DFT results

optB88-vdW gives Sc3Hf2N4 (R-3m) an electronic DOS in a window of about ±0.2 eV centered on the Fermi energy of 0.333 states/eV per atom.
TPSS predicts that Zr3TaSn2 (P-3m1) has an electronic DOS in a window of about ±0.2 eV centered on the Fermi energy of 0.643 states/eV per atom.
BEEF-vdW predicts that RbCo3O6 (C2/m) (-2% biaxial strain in the (010) plane) has an electronic DOS in a window of about ±0.2 eV centered on the Fermi energy of 0.655 states/eV per atom, a spin polarisation near the Fermi level of -92.96 % and a max. atomic spin moment m_s of 0.530 μB.
v2-sregTM gives PbSnHgTe3 (Imm2) an electronic DOS in a window of about ±0.2 eV centered on the Fermi energy of 0.347 states/eV per atom.
PBEsol gives ZrIr7 (Fm-3m) an electronic DOS in a window of about ±0.2 eV centered on the Fermi energy of 0.736 states/eV per atom.
optB86b-vdW predicts that VCr2InB4 (Pmmm) has an electronic DOS in a window of about ±0.2 eV centered on the Fermi energy of 0.529 states/eV per atom.
HSE06 gives Co2HfSi2 (I4/mmm) (uniaxial strain ∥ [110]: +3%) an electronic DOS in a window of about ±0.2 eV centered on the Fermi energy of 0.293 states/eV per atom.
PBEsol gives BaAs3 (C2/m) (uniaxial strain ∥ [001]: -1%) an electronic DOS in a window of about ±0.2 eV centered on the Fermi energy of 0.110 states/eV per atom, a strain energy per atom of 0.458 meV/atom and a stress along the uniaxial loading direction (positive for tension) of -0.539 GPa.
vdW-DF-cx predicts that Pb3Te4 (R-3m) has an electronic DOS in a window of about ±0.2 eV centered on the Fermi energy of 0.671 states/eV per atom.
PBEsol gives Y4CNS2 (P2/m) ((001) biaxial strain, ε_∥ = +1.6%, ε_⊥ = 0) an electronic DOS in a window of about ±0.2 eV centered on the Fermi energy of 0.216 states/eV per atom, a strain energy per atom of 8.066 meV/atom and a mean biaxial stress (tension positive) of 4.404 GPa.
optPBE-vdW gives MoCo4Al5 (P4/mmm) (+1.2% isotropic strain within the (001) plane) an electronic DOS in a window of about ±0.2 eV centered on the Fermi energy of 0.701 states/eV per atom, a strain energy per atom of 2.495 meV/atom and a mean biaxial stress (tension positive) of 2.915 GPa.
LDA predicts that CaAgPb2 (P4/nmm) (remark: doubtful) has an electronic DOS in a window of about ±0.2 eV centered on the Fermi energy of 0.515 states/eV per atom.
PBEsol predicts that VZrCN (R3m) has an electronic DOS in a window of about ±0.2 eV centered on the Fermi energy of 0.437 states/eV per atom and a mean carrier speed at the Fermi energy of 4.112 10⁵ m/s.
r2SCAN predicts that MoCr2Ge (Ama2) (-1% isotropic strain within the (010) plane) has an electronic DOS in a window of about ±0.2 eV centered on the Fermi energy of 0.651 states/eV per atom, a strain energy per atom of 3.822 meV/atom and a mean biaxial stress (tension positive) of -4.796 GPa.
HISS predicts that NpPd2Ge2 (I4/mmm) (remark: doubtful: it relaxed to a cell whose proportions differ from the given one's by over 8%) has an electronic DOS in a window of about ±0.2 eV centered on the Fermi energy of 0.371 states/eV per atom, a spin polarisation near the Fermi level of -12.44 % and a max. atomic spin moment m_s of 3.939 μB.
PBEsol predicts that CuCr2S4 (P2/m) has an electronic DOS in a window of about ±0.2 eV centered on the Fermi energy of 0.515 states/eV per atom, a max. atomic spin moment m_s of 2.606 μB and an energy relative to the I41/amd phase of 100.2 meV/atom.
r2SCAN+rVV10 gives Sc4RhCo2Ag (R-3m) (remark: doubtful: a missing or small moment may come from starting with too little spin, or none) an electronic DOS in a window of about ±0.2 eV centered on the Fermi energy of 0.597 states/eV per atom.
BEEF-vdW gives HfVSb (I4/mmm) ((110) biaxial strain, ε_∥ = +1%, ε_⊥ = 0) an electronic DOS in a window of about ±0.2 eV centered on the Fermi energy of 0.592 states/eV per atom, a strain energy per atom of 3.943 meV/atom and a mean biaxial stress (tension positive) of 3.245 GPa.
HSE06 gives YRuPO (P4/nmm) (-1% isotropic strain within the (001) plane) an electronic DOS in a window of about ±0.2 eV centered on the Fermi energy of 0.182 states/eV per atom.
HSE06 gives MgPd5Al4 (P4/mmm) (-3% isotropic strain within the (100) plane) an electronic DOS in a window of about ±0.2 eV centered on the Fermi energy of 0.268 states/eV per atom.
HSEsol predicts that Sn2PtTe6 (P-3m1) has an electronic DOS in a window of about ±0.2 eV centered on the Fermi energy of 0.232 states/eV per atom.
r2SCAN predicts that TiZnCd2In3 (C2/m) has an electronic DOS in a window of about ±0.2 eV centered on the Fermi energy of 0.342 states/eV per atom.
HSE12s gives ZrVCu2Si4 (P4mm) an electronic DOS in a window of about ±0.2 eV centered on the Fermi energy of 0.150 states/eV per atom.
AM05 gives body-centered cubic molybdenum (uniaxial strain ∥ [001]: -2.4%) an electronic DOS in a window of about ±0.2 eV centered on the Fermi energy of 0.622 states/eV per atom, a mean carrier speed at the Fermi energy of 8.068 10⁵ m/s, a strain energy per atom of 12.96 meV/atom and a stress along the uniaxial loading direction (positive for tension) of -10.87 GPa.